Relaxed structures from a DFT study of these cases:
- an O vacancy with added 2 H near the interface of HfO2 on Ge(001)
- an O vacancy near the interface of HfO2 on Ge(001)

They can include metastable forms and reference structures, such as a clean host or a free molecule. Learned potentials proposed many of the starting structures, and made any amorphous part.

A periodic cell (Ge88H6Hf37O85, charge +2), relaxed in HSE06:
216
Lattice="11.3521 0 0 0 11.3521 0 -0.0988 -0.4446 27.7928" pbc="T T T"
Ge 0.309 2.42 0.487
Ge 8.14 5.501 0.521
Ge 5.867 7.924 0.517
Ge 11.094 8.707 0.476
Ge 2.612 0.066 0.594
Ge 5.082 3.197 0.634
Ge 3.277 4.953 0.641
Ge 8.808 11.206 0.695
Ge 9.802 6.979 1.687
Ge 7.066 9.754 1.72
Ge 4.17 1.356 1.924
Ge 1.427 4.063 1.933
Ge 4.176 6.859 1.912
Ge 6.908 4.057 2.006
Ge 1.289 9.88 1.959
Ge 10.069 1.35 2.076
Ge 11.259 5.565 3.149
Ge 2.759 8.384 3.237
Ge 8.459 8.373 3.238
Ge 5.633 11.194 3.173
Ge 8.463 2.712 3.33
Ge 2.737 2.638 3.43
Ge 5.611 5.561 3.426
Ge -0.005 11.219 3.509
Ge 1.332 6.944 4.628
Ge 7.038 1.228 4.662
Ge 9.881 4.188 4.688
Ge 7.053 7.012 4.741
Ge 4.213 9.806 4.653
Ge 9.841 9.763 4.734
Ge 4.172 4.102 4.756
Ge 1.385 1.279 4.895
Ge 5.626 2.669 6.088
Ge 2.745 5.55 6.085
Ge 8.472 5.589 6.131
Ge 11.29 8.341 6.088
Ge 5.615 8.419 6.122
Ge 8.438 11.207 6.109
Ge 11.27 2.754 6.157
Ge 2.838 11.184 6.182
Ge 9.833 1.299 7.524
Ge 7.021 4.129 7.481
Ge 1.367 4.161 7.547
Ge 4.165 6.969 7.489
Ge 1.357 9.746 7.512
Ge 7.049 9.824 7.545
Ge 4.246 1.289 7.568
Ge 9.894 6.981 7.568
Ge 2.804 2.74 8.939
Ge 8.421 2.746 8.915
Ge 5.59 5.551 8.889
Ge 2.751 8.334 8.94
Ge 11.281 11.195 8.879
Ge 5.662 -0.123 8.966
Ge 11.312 5.559 8.961
Ge 8.482 8.434 8.962
Ge 1.346 1.271 10.246
Ge 9.863 4.146 10.315
Ge 7.013 6.989 10.279
Ge 4.211 9.761 10.273
Ge 7.042 1.342 10.366
Ge 4.193 4.19 10.389
Ge 1.345 6.954 10.421
Ge 9.909 9.842 10.419
Ge 2.801 -0.145 11.597
Ge 11.251 2.644 11.65
Ge 8.479 5.652 11.679
Ge 5.583 8.349 11.723
Ge 8.509 -0.003 11.784
Ge 5.619 2.758 11.776
Ge 2.727 5.532 11.865
Ge -0.025 8.395 11.86
Ge 6.999 9.907 13.01
Ge 4.096 1.313 13.061
Ge 1.241 4.022 13.135
Ge 7.218 4.105 13.081
Ge 1.49 9.845 13.148
Ge 9.953 1.318 13.296
Ge 4.162 6.981 13.257
Ge 9.886 6.969 13.267
Ge 2.116 2.041 14.301
Ge 5.929 5.708 14.322
Ge 5.466 -0.155 14.381
Ge 10.807 5.036 14.431
Ge 0.384 0.141 14.531
Ge 9.061 3.283 14.503
Ge 8.239 8.419 14.464
Ge 3.159 8.794 14.625
O 6.808 7.294 14.701
O 4.32 10.089 15.253
H 6.247 0.56 15.498
H 11.276 5.307 15.851
O 2.663 2.502 15.988
O 5.964 5.329 16.07
O -0.039 10.885 16.13
O 8.592 3.132 16.21
H 2.34 3.392 16.203
O 2.568 8.466 16.225
O 8.107 8.908 16.201
O 3.082 5.553 16.496
O 8.531 6.064 16.688
Hf 6.692 7.256 16.828
H 0.187 0.808 17.02
O 0.02 7.972 17.054
O 5.061 8.21 17.203
Hf 7.521 4.316 17.406
Hf 1.918 6.95 17.449
O 8.136 0.659 17.53
O 4.399 0.77 17.472
O 5.72 3.182 17.52
Hf 4.198 9.961 17.613
O 2.216 10.781 17.604
O 0.344 1.528 17.703
Hf 4.177 4.633 17.847
O 0.35 5.693 17.885
Hf 0.416 9.767 17.941
Hf 2.542 1.381 17.985
Hf 6.307 1.307 18.114
Hf 8.214 9.974 18.082
O 6.221 10.482 18.096
O 2.409 3.442 18.245
Hf 9.918 6.831 18.185
O 5.877 5.805 18.424
O 7.746 7.864 18.512
O 10.05 10.94 18.517
Hf 9.725 1.635 18.581
O 7.997 2.806 18.925
O 8.344 5.361 18.945
O 1.915 8.447 18.889
O 10.497 3.512 19.026
O 2.941 5.876 18.999
O 10.077 8.694 19.076
Hf 0.944 4.361 19.307
O 4.128 9.978 19.624
O 5.796 1.04 19.998
O 2.807 1.174 19.953
O 4.323 3.837 20.029
Hf 6.876 6.625 19.955
O 0.69 10.506 20.01
O 10.336 6.13 20.083
O 7.977 10.342 20.098
Hf 9.128 4.219 20.453
O 10.162 1.308 20.609
O 6.058 8.312 20.553
Hf 2.525 9.214 20.737
Hf 9.932 10.087 20.688
O 1.165 2.926 20.799
Hf 5.938 10.37 20.802
O 1.339 5.472 21
Hf 3.454 5.527 20.965
Hf 4.445 2.125 21.085
Hf 0.992 0.935 21.205
O 7.922 5.623 21.339
O 3.392 7.474 21.367
O 5.429 5.896 21.485
O 10.497 4.36 21.928
Hf 10.946 6.68 21.945
O 9.499 8.457 21.852
O 8.109 3.169 21.952
O 0.851 8.339 21.95
O 4.227 9.674 22.061
O 2.015 10.794 22.153
O 10.838 10.966 22.339
O 5.367 0.463 22.401
Hf 5.184 7.886 22.444
O 8.121 0.405 22.542
O 3.083 1.778 22.519
Hf 0.998 3.964 22.599
O 3.039 4.459 22.624
Hf 9.462 1.767 22.746
O 5.316 3.207 22.674
Hf 6.793 4.6 22.701
O 6.743 9.393 22.704
O 0.34 1.936 23.116
Hf 3.625 -0.106 23.449
O 9.554 6.452 23.426
O 6.774 6.851 23.363
O 0.76 5.835 23.507
Hf 0.636 9.698 23.467
Hf 8.402 8.205 23.646
Hf 6.763 -0.129 23.952
Hf 3.772 3.299 24.104
O 4.588 7.509 24.327
O 2.496 9.695 24.275
O 9.488 3.368 24.402
O 10.37 8.933 24.45
O 1.675 3.633 24.617
O 7.284 4.716 24.604
O 9.616 0.92 24.67
O 4.975 10.481 24.749
O 8.053 9.901 24.881
O 2.963 1.401 24.953
O 6.994 1.584 25.028
O 4.735 4.776 24.976
O 0.414 -0.29 25.101
Hf 9.267 5.376 25.092
Hf 0.962 1.657 25.156
Hf 6.056 6.343 25.296
Hf 1.397 5.698 25.47
O 8.102 7.045 25.48
Hf 9.822 10.504 25.622
Hf 3.635 8.799 25.661
O 2.183 7.452 25.835
Hf 8.619 2.263 25.858
O 10.939 5.681 26.13
O 10.962 2.306 26.635
O 5.242 7.824 26.674
O 8.582 4.119 26.905
O 2.47 4.746 26.88
O 8.656 0.422 27.017
H 5.437 2.349 27.015
H 0.341 7.889 26.976
O 3.292 9.963 27.233
O 1.457 0.861 27.556
O 6.687 6.046 27.596
O 9.898 9.626 27.602

A periodic cell (Ge88H6Hf37O85, charge +2), relaxed in HSE06:
216
Lattice="11.3521 0 0 0 11.3521 0 -0.0988 -0.4446 27.7928" pbc="T T T"
Ge 0.315 2.423 0.488
Ge 8.145 5.504 0.52
Ge 5.872 7.927 0.515
Ge 11.101 8.712 0.477
Ge 2.617 0.068 0.595
Ge 5.089 3.203 0.632
Ge 3.279 4.956 0.636
Ge 8.814 11.209 0.698
Ge 9.811 6.983 1.686
Ge 7.073 9.757 1.722
Ge 4.179 1.359 1.921
Ge 1.437 4.065 1.936
Ge 4.181 6.862 1.911
Ge 6.915 4.061 2.008
Ge 1.295 9.885 1.962
Ge 10.076 1.354 2.079
Ge 11.27 5.572 3.151
Ge 2.768 8.39 3.239
Ge 8.469 8.378 3.24
Ge 5.643 11.201 3.174
Ge 8.472 2.719 3.332
Ge 2.752 2.643 3.431
Ge 5.62 5.567 3.426
Ge 0.005 11.226 3.513
Ge 1.343 6.95 4.631
Ge 7.049 1.234 4.664
Ge 9.892 4.195 4.69
Ge 7.064 7.018 4.743
Ge 4.224 9.813 4.654
Ge 9.853 9.769 4.737
Ge 4.188 4.106 4.76
Ge 1.399 1.286 4.898
Ge 5.646 2.678 6.096
Ge 2.758 5.554 6.084
Ge 8.485 5.598 6.136
Ge 5.628 8.427 6.123
Ge 11.304 8.35 6.093
Ge 8.451 11.215 6.11
Ge 11.285 2.763 6.16
Ge 2.853 11.193 6.187
Ge 9.848 1.308 7.523
Ge 7.044 4.138 7.495
Ge 4.178 6.974 7.485
Ge 1.372 9.756 7.518
Ge 7.063 9.831 7.546
Ge 4.262 1.3 7.572
Ge 1.382 4.171 7.551
Ge 9.908 6.99 7.574
Ge 11.293 -0.142 8.882
Ge 2.821 2.751 8.943
Ge 8.456 2.758 8.93
Ge 5.605 5.563 8.892
Ge 2.766 8.335 8.939
Ge 5.682 -0.113 8.968
Ge -0.022 5.572 8.968
Ge 8.497 8.445 8.967
Ge 1.36 1.285 10.249
Ge 9.906 4.153 10.34
Ge 7.03 6.996 10.284
Ge 4.234 9.759 10.263
Ge 7.069 1.35 10.366
Ge 4.206 4.206 10.393
Ge 1.359 6.967 10.431
Ge 9.925 9.854 10.423
Ge 2.804 -0.161 11.572
Ge -0.04 2.668 11.694
Ge 8.5 5.659 11.68
Ge 5.603 8.362 11.727
Ge 8.539 0.016 11.795
Ge 5.639 2.767 11.763
Ge 2.744 5.549 11.881
Ge -0.013 8.411 11.87
Ge 4.091 1.312 13.003
Ge 7.024 9.921 13.011
Ge 7.236 4.11 13.077
Ge 1.284 4.062 13.212
Ge 1.504 9.864 13.159
Ge 9.985 1.341 13.309
Ge 4.174 7.006 13.264
Ge 9.894 6.982 13.272
Ge 5.939 5.717 14.302
Ge 5.467 -0.145 14.352
Ge 2.185 2.073 14.352
Ge 9.075 3.298 14.512
Ge 10.81 5.063 14.457
Ge 8.247 8.427 14.474
Ge 0.418 0.174 14.551
Ge 3.165 8.812 14.643
O 6.816 7.301 14.695
O 4.322 10.117 15.251
H 6.219 0.602 15.474
H 3.932 1.895 15.918
H 11.259 5.34 15.881
O 3.06 2.311 15.973
O 5.963 5.32 16.044
O -0.031 10.894 16.132
O 8.595 3.13 16.214
O 2.566 8.515 16.248
O 8.108 8.907 16.21
O 3.11 5.658 16.464
O 8.52 6.059 16.682
Hf 6.68 7.249 16.821
H 0.187 0.802 17.014
O 0.005 7.984 17.05
O 5.069 8.232 17.189
Hf 7.497 4.311 17.392
Hf 1.901 6.967 17.445
O 8.134 0.648 17.526
O 4.409 0.764 17.511
O 5.703 3.161 17.477
Hf 4.192 9.967 17.624
O 2.21 10.79 17.621
O 0.347 1.534 17.688
Hf 4.114 4.616 17.77
O 0.329 5.707 17.886
Hf 0.411 9.773 17.943
Hf 2.521 1.387 18.017
Hf 6.323 1.312 18.143
Hf 8.212 9.965 18.091
O 6.222 10.482 18.134
O 2.371 3.436 18.195
Hf 9.896 6.833 18.182
O 5.842 5.786 18.4
O 7.729 7.85 18.509
O 10.05 10.945 18.514
Hf 9.717 1.636 18.573
O 7.972 2.789 18.917
O 8.318 5.346 18.937
O 1.903 8.447 18.894
O 10.477 3.514 19.016
O 2.905 5.84 18.974
O 10.053 8.7 19.069
Hf 0.934 4.36 19.284
O 4.118 9.973 19.631
Hf 6.844 6.602 19.938
O 5.798 1.039 20.022
O 2.802 1.166 19.967
O 4.297 3.812 20.014
O 0.68 10.507 20.015
O 10.307 6.137 20.081
O 7.976 10.341 20.108
Hf 9.117 4.222 20.453
O 6.052 8.3 20.55
O 10.15 1.308 20.605
Hf 2.515 9.207 20.745
Hf 9.927 10.089 20.692
O 1.15 2.923 20.783
Hf 5.932 10.359 20.799
Hf 3.442 5.508 20.939
O 1.325 5.468 20.985
Hf 4.438 2.123 21.091
Hf 0.98 0.934 21.216
O 7.901 5.619 21.328
O 3.387 7.461 21.345
O 5.412 5.88 21.476
O 10.487 4.366 21.924
Hf 10.936 6.68 21.94
O 9.5 8.46 21.856
O 8.102 3.169 21.95
O 0.848 8.336 21.952
O 4.215 9.661 22.066
O 2.006 10.791 22.158
O 10.831 10.97 22.343
O 5.356 0.451 22.41
Hf 5.171 7.872 22.436
O 8.113 0.403 22.548
O 3.072 1.775 22.523
Hf 0.99 3.966 22.587
O 3.032 4.454 22.609
Hf 9.451 1.766 22.746
O 5.309 3.202 22.676
Hf 6.783 4.599 22.701
O 6.734 9.384 22.703
O 0.33 1.94 23.11
O 9.543 6.449 23.42
O 6.762 6.84 23.356
Hf 3.615 -0.111 23.454
O 0.754 5.834 23.5
Hf 0.629 9.694 23.471
Hf 8.391 8.203 23.643
Hf 6.752 -0.135 23.954
Hf 3.759 3.298 24.1
O 4.583 7.509 24.325
O 2.487 9.691 24.28
O 9.481 3.367 24.4
O 10.363 8.931 24.453
O 1.667 3.634 24.607
O 7.276 4.713 24.605
O 9.615 0.923 24.673
O 4.964 10.476 24.756
O 8.047 9.9 24.881
O 2.953 1.402 24.955
O 6.99 1.578 25.03
O 4.724 4.776 24.969
O 0.408 -0.29 25.1
Hf 9.259 5.375 25.088
Hf 0.952 1.659 25.152
Hf 6.048 6.34 25.292
Hf 1.39 5.696 25.465
O 8.093 7.046 25.473
Hf 9.816 10.503 25.621
Hf 3.632 8.796 25.662
O 2.18 7.447 25.835
Hf 8.613 2.263 25.859
O 10.932 5.684 26.123
O 10.965 2.31 26.638
O 5.239 7.82 26.674
O 8.582 4.121 26.904
O 2.464 4.742 26.877
O 8.655 0.423 27.02
H 5.447 2.355 27.015
H 0.353 7.894 26.979
O 3.291 9.959 27.236
O 1.458 0.86 27.559
O 6.692 6.049 27.598
O 9.903 9.629 27.603

A periodic cell (Ge88H6Hf37O85, charge +1, net moment 1 μB), relaxed in HSE06:
216
Lattice="11.3521 0 0 0 11.3521 0 -0.0988 -0.4446 27.7928" pbc="T T T"
Ge 0.317 2.409 0.481
Ge 8.125 5.499 0.541
Ge 5.845 7.927 0.526
Ge 11.073 8.732 0.471
Ge 2.628 0.045 0.621
Ge 5.081 3.199 0.648
Ge 3.271 4.965 0.632
Ge 8.781 11.24 0.691
Ge 9.795 6.988 1.695
Ge 7.062 9.757 1.727
Ge 4.18 1.352 1.943
Ge 1.43 4.06 1.93
Ge 4.174 6.848 1.939
Ge 6.902 4.053 2.036
Ge 1.286 9.865 1.976
Ge 10.066 1.355 2.081
Ge 11.263 5.565 3.155
Ge 5.641 11.191 3.197
Ge 2.753 8.369 3.265
Ge 8.457 8.378 3.254
Ge 2.748 2.649 3.439
Ge 8.465 2.707 3.355
Ge 5.604 5.552 3.461
Ge -0.013 11.216 3.523
Ge 7.045 1.217 4.694
Ge 9.89 4.186 4.705
Ge 1.331 6.928 4.66
Ge 4.215 9.799 4.671
Ge 4.173 4.093 4.807
Ge 7.058 7.007 4.759
Ge 9.838 9.755 4.769
Ge 1.394 1.283 4.896
Ge 5.639 2.653 6.135
Ge 2.734 5.537 6.139
Ge 11.293 8.327 6.124
Ge 5.616 8.405 6.143
Ge 11.287 2.751 6.176
Ge 8.481 5.587 6.153
Ge 2.845 11.191 6.193
Ge 8.431 11.194 6.158
Ge 9.86 1.29 7.541
Ge 7.05 4.12 7.516
Ge 4.169 6.965 7.525
Ge 1.368 9.756 7.524
Ge 4.251 1.268 7.613
Ge 1.358 4.148 7.613
Ge 9.903 6.956 7.613
Ge 7.031 9.797 7.593
Ge 8.481 2.744 8.946
Ge 5.597 5.529 8.911
Ge 11.292 11.185 8.912
Ge 2.814 2.72 8.989
Ge 2.756 8.357 8.962
Ge 8.496 8.417 8.998
Ge 5.634 11.185 9.036
Ge 11.295 5.535 9.052
Ge 1.352 1.25 10.302
Ge 7.101 1.301 10.337
Ge 7.031 6.954 10.295
Ge 4.214 4.167 10.426
Ge 1.345 6.998 10.44
Ge 4.163 9.743 10.397
Ge 9.877 4.101 10.456
Ge 9.931 9.826 10.456
Ge 2.7 -0.174 11.744
Ge 5.697 2.697 11.736
Ge 5.635 8.323 11.747
Ge 8.557 -0.001 11.811
Ge -0.03 2.584 11.792
Ge 2.769 5.606 11.848
Ge 8.433 5.618 11.764
Ge -0.033 8.393 11.938
Ge 4.163 1.28 13.022
Ge 7.056 9.885 13.003
Ge 7.181 4.048 13.152
Ge 1.309 4.104 13.152
Ge 4.298 6.926 13.288
Ge 9.842 6.956 13.302
Ge 9.975 1.257 13.419
Ge 1.375 9.861 13.37
Ge 5.516 -0.193 14.351
Ge 10.805 5.033 14.438
Ge 2.909 2.76 14.478
Ge 9.068 3.253 14.537
Ge 5.477 5.111 14.468
Ge 8.148 8.33 14.471
Ge 3.189 8.721 14.58
O 6.734 7.269 14.695
Ge 0.13 -0.013 14.957
O 4.255 3.833 15.012
O 4.394 9.997 15.193
H 1.171 1.104 15.325
H 6.287 0.545 15.461
H 3.056 5.343 15.469
H 11.269 5.296 15.864
O 5.928 5.268 16.191
O 2.691 8.377 16.209
O 8.125 8.839 16.198
O 8.664 3.068 16.253
O 3.04 5.595 16.391
O 10.824 10.746 16.485
O 8.522 5.972 16.685
Hf 6.695 7.193 16.752
O 0.125 7.907 17.032
O 5.009 8 17.288
O 4.361 0.666 17.37
Hf 4.183 9.798 17.448
O 2.162 10.638 17.419
O 5.827 3.016 17.476
Hf 7.58 4.233 17.48
Hf 1.866 6.973 17.486
O 8.242 0.571 17.602
Hf 4.299 4.423 17.683
O 2.555 3.18 17.808
O 6.207 10.361 17.764
O 0.377 5.624 17.938
Hf 6.288 1.095 17.985
Hf 2.527 1.139 18.124
Hf 9.914 6.758 18.15
Hf 0.335 9.733 18.081
Hf 8.281 9.883 18.067
O 5.895 5.572 18.511
O 7.66 7.789 18.494
O 0.542 1.399 18.667
Hf 9.776 1.615 18.679
O 9.917 8.725 18.685
O 2.947 5.616 18.807
O 10.533 3.59 18.943
O 1.896 8.312 18.945
O 8.088 2.802 19.004
O 8.41 5.327 18.967
Hf 1.109 4.097 19.089
O 9.921 10.995 19.231
O 4.072 9.9 19.511
O 5.771 0.935 19.879
O 4.307 3.727 19.874
Hf 6.875 6.555 19.93
O 1.013 10.432 19.909
O 2.96 1.089 20.027
O 7.61 10.213 20.005
O 10.265 6.357 20.113
Hf 9.19 4.16 20.466
O 5.977 8.216 20.569
Hf 2.481 9.185 20.74
Hf 5.704 10.282 20.715
O 10.079 1.757 20.766
O 1.287 2.893 20.774
O 1.352 5.363 20.806
Hf 3.446 5.468 20.812
Hf 0.872 0.89 20.896
Hf 4.54 2.105 21.036
Hf 9.269 10.355 21.132
O 7.932 5.572 21.333
O 3.37 7.381 21.315
O 5.413 5.818 21.481
O 10.529 4.443 21.948
Hf 10.942 6.707 21.94
O 9.398 8.536 21.921
O 8.125 3.174 22.037
O 0.857 8.368 21.994
O 4.149 9.608 22.059
O 1.973 10.909 22.13
O 10.856 -0.241 22.204
O 5.396 0.387 22.319
O 8.265 0.249 22.406
Hf 5.138 7.781 22.414
Hf 1.057 3.988 22.51
O 3.099 4.448 22.52
O 3.248 1.816 22.552
O 5.389 3.197 22.621
Hf 6.804 4.617 22.723
O 6.73 9.321 22.737
Hf 9.534 1.895 22.797
O 0.302 2.063 23.172
Hf 3.598 -0.07 23.403
O 0.854 5.869 23.429
O 6.746 6.793 23.385
Hf 0.622 9.822 23.401
O 9.572 6.48 23.462
Hf 8.35 8.181 23.717
Hf 6.735 -0.198 23.889
Hf 3.806 3.285 24.026
O 4.582 7.527 24.342
O 2.454 9.766 24.279
O 9.491 3.375 24.443
O 10.352 9.029 24.41
O 9.477 0.918 24.644
O 1.76 3.689 24.567
O 7.302 4.693 24.66
O 4.979 10.506 24.704
O 2.967 1.413 24.942
O 6.924 1.579 24.901
O 4.759 4.784 24.922
O 8.015 9.903 24.916
O 0.358 -0.186 25.051
Hf 0.988 1.743 25.121
Hf 9.273 5.378 25.113
Hf 6.03 6.323 25.318
Hf 1.439 5.723 25.407
O 8.094 7.041 25.515
Hf 3.617 8.828 25.634
Hf 9.808 10.546 25.616
Hf 8.491 2.275 25.821
O 2.176 7.491 25.819
O 10.984 5.677 26.079
O 11.006 2.316 26.628
O 5.208 7.817 26.688
O 8.581 4.108 26.938
O 2.497 4.806 26.868
O 8.596 0.474 27.023
H 5.456 2.35 27.034
H 0.301 7.905 26.961
O 3.316 9.967 27.243
O 1.461 0.826 27.604
O 6.666 6.039 27.615
O 9.888 9.671 27.599

A periodic cell (Ge88H6Hf37O85), relaxed in HSE06:
216
Lattice="11.3521 0 0 0 11.3521 0 -0.0988 -0.4446 27.7928" pbc="T T T"
Ge 0.368 2.388 0.538
Ge 5.886 7.891 0.528
Ge 11.129 8.691 0.519
Ge 5.105 3.181 0.64
Ge 3.295 4.963 0.575
Ge 8.173 5.484 0.564
Ge 2.66 -0.001 0.665
Ge 8.834 11.215 0.706
Ge 9.828 6.968 1.736
Ge 7.095 9.737 1.731
Ge 1.478 4.066 1.933
Ge 4.199 6.821 1.937
Ge 4.215 1.334 1.956
Ge 6.93 4.027 2.04
Ge 1.321 9.832 2.03
Ge 10.094 1.334 2.115
Ge 11.296 5.543 3.184
Ge 5.674 11.171 3.213
Ge 2.787 8.331 3.298
Ge 8.478 8.364 3.277
Ge 2.784 2.643 3.448
Ge 8.482 2.68 3.38
Ge 5.624 5.523 3.467
Ge 0.01 11.194 3.557
Ge 7.065 1.193 4.727
Ge 9.911 4.163 4.727
Ge 1.355 6.902 4.699
Ge 4.241 9.78 4.693
Ge 4.198 4.075 4.836
Ge 7.071 6.986 4.771
Ge 9.857 9.737 4.802
Ge 1.42 1.275 4.909
Ge 5.656 2.631 6.167
Ge 11.305 2.727 6.201
Ge 2.752 5.511 6.179
Ge 8.494 5.567 6.17
Ge 11.309 8.307 6.158
Ge 5.632 8.381 6.167
Ge 2.859 11.173 6.213
Ge 8.448 11.171 6.197
Ge 7.063 4.105 7.546
Ge 4.257 1.25 7.641
Ge 9.872 1.276 7.576
Ge 9.907 6.936 7.639
Ge 4.182 6.95 7.561
Ge 1.383 9.738 7.558
Ge 7.041 9.769 7.625
Ge 1.368 4.118 7.65
Ge 5.601 5.507 8.948
Ge 11.303 11.17 8.943
Ge 2.827 2.697 9.037
Ge 8.489 2.732 8.984
Ge 2.765 8.335 9.008
Ge 8.493 8.382 9.039
Ge 11.291 5.509 9.076
Ge 5.634 11.159 9.057
Ge 1.36 1.225 10.345
Ge 7.082 1.292 10.353
Ge 7.022 6.923 10.353
Ge 4.17 9.732 10.443
Ge 9.876 4.094 10.505
Ge 4.225 4.157 10.48
Ge 1.353 6.946 10.467
Ge 9.929 9.806 10.476
Ge 2.734 -0.168 11.798
Ge 8.529 -0.019 11.808
Ge 0 2.604 11.822
Ge 5.679 2.652 11.791
Ge 8.412 5.587 11.843
Ge 5.623 8.299 11.805
Ge 2.735 5.55 11.919
Ge -0.037 8.349 11.932
Ge 7.027 9.896 13.033
Ge 4.077 1.371 13.129
Ge 7.14 4.013 13.242
Ge 1.406 3.968 13.286
Ge 4.254 6.913 13.345
Ge 9.844 6.952 13.34
Ge 1.38 9.796 13.344
Ge 9.965 1.251 13.371
Ge 5.455 -0.173 14.346
Ge 10.861 5.021 14.429
Ge 5.361 5.053 14.505
Ge 8.166 8.38 14.511
Ge 9.12 3.245 14.561
O 6.768 7.311 14.715
Ge 3.156 8.709 14.675
Ge 0.118 -0.048 14.835
Ge 2.849 2.607 14.889
H 1.18 1.029 15.196
O 4.195 3.855 15.248
O 4.317 10.037 15.21
H 6.273 0.466 15.481
H 2.615 5.287 15.528
H 11.214 5.302 15.886
O 5.897 5.358 16.177
O 2.903 5.774 16.3
O 2.618 8.496 16.334
O 8.125 8.874 16.26
O 8.865 3.028 16.358
O 10.772 10.79 16.37
O 8.499 5.968 16.716
Hf 6.692 7.237 16.763
O -0.034 8.003 17.136
O 8.007 0.542 17.247
O 5.073 8.186 17.21
O 4.345 0.688 17.317
O 5.788 3.12 17.444
Hf 7.557 4.295 17.481
Hf 4.095 9.9 17.505
O 2.057 10.747 17.533
Hf 4.259 4.599 17.579
Hf 1.764 7.047 17.568
O 2.569 3.428 17.844
Hf 2.435 1.331 17.869
O 0.451 1.855 17.907
Hf 6.246 1.223 17.982
Hf 9.696 1.74 17.981
O 0.319 5.644 17.965
Hf 0.208 9.885 18.086
Hf 8.201 9.989 18.104
Hf 9.822 6.926 18.201
O 6.121 10.402 18.225
O 5.97 5.649 18.454
O 7.745 7.768 18.519
O 3.195 6.002 18.724
O 9.842 -0.1 18.782
O 7.972 2.631 18.848
O 9.865 8.935 18.913
O 10.315 3.476 18.977
Hf 0.882 3.967 18.978
O 8.401 5.231 19.035
O 1.715 8.465 19.002
O 3.959 9.914 19.528
O 2.773 1.181 19.818
O 4.271 3.819 19.806
O 5.687 1.049 19.875
Hf 6.903 6.519 19.967
O 10.223 6.598 20.077
O 7.789 10.357 20.112
O 0.53 10.579 20.075
Hf 9.02 3.92 20.513
O 6.06 8.244 20.546
Hf 5.758 10.313 20.545
O 1.355 5.311 20.621
O 1.122 2.875 20.695
Hf 3.398 5.523 20.704
Hf 2.452 9.161 20.785
O 10.17 1.42 20.937
Hf 4.372 2.156 20.894
Hf 9.665 10.459 20.904
Hf 0.942 0.931 21.209
O 3.348 7.42 21.342
O 7.848 5.388 21.355
O 5.379 5.839 21.443
O 10.459 4.495 21.768
Hf 10.836 6.808 21.899
O 9.5 8.616 21.939
O 0.878 8.333 22.006
O 4.243 9.619 21.994
O 8.072 3.017 22.115
O 2.041 10.772 22.12
O 5.45 0.37 22.288
O 3.096 1.721 22.4
Hf 0.965 4.043 22.413
O 3.014 4.383 22.38
Hf 5.178 7.799 22.393
O 10.934 -0.341 22.504
O 8.398 0.081 22.47
O 5.286 3.113 22.528
Hf 9.489 1.706 22.849
Hf 6.692 4.535 22.78
O 6.753 9.241 22.842
O 0.349 2.042 23.08
O 6.767 6.74 23.343
Hf 3.681 -0.11 23.355
O 0.798 5.883 23.358
O 9.52 6.476 23.417
Hf 0.692 9.686 23.516
Hf 8.395 8.238 23.684
Hf 6.799 -0.228 23.81
Hf 3.702 3.269 23.906
O 2.591 9.716 24.241
O 4.637 7.544 24.332
O 9.647 3.421 24.47
O 1.694 3.706 24.498
O 10.435 8.912 24.527
O 4.832 4.754 24.646
O 7.338 1.543 24.734
O 7.35 4.663 24.675
O 5.034 10.563 24.729
O 9.907 0.981 24.785
O 2.904 1.426 24.827
O 8.139 9.955 24.908
Hf 0.88 1.684 25.055
Hf 9.286 5.404 25.082
O 0.538 -0.331 25.189
Hf 1.431 5.722 25.339
Hf 6.08 6.322 25.261
O 8.074 7.061 25.493
Hf 3.672 8.812 25.645
O 2.191 7.491 25.736
Hf 9.917 10.49 25.665
Hf 8.746 2.295 25.868
O 11.002 5.716 26.057
O 11.056 2.333 26.694
O 5.237 7.761 26.689
O 2.584 4.831 26.784
O 8.695 0.444 27.037
H 5.492 2.325 27.03
O 8.655 4.12 26.96
H 0.379 7.856 27.023
O 3.337 9.921 27.276
O 6.716 6.012 27.635
O 9.946 9.625 27.642
O 1.482 0.782 27.691
